Simulation summary

compound; symmetry; theory; result
Sc3Cu2Ga2; Immm; r2SCAN; volume 17.7 Å³ per atom
SrZnTi2O6; C2/c; r2SCAN shifted to the HSE06 gap; "onset of direct absorption at 1 per μm 5.07 eV; computed onset above band gap 0.04 eV; onset of direct absorption at 10 per μm 5.47 eV; direct absorption at 589 nm 0.00 per μm; efficiency of an ideal solar cell 0.5 μm thick by direct absorption 0.0 %"